Q: What does r²SCAN give for C15 LaRu2 (remark: the crystal is unstable)?
A: The reaction energy for releasing solid La is 0.30 eV per La atom.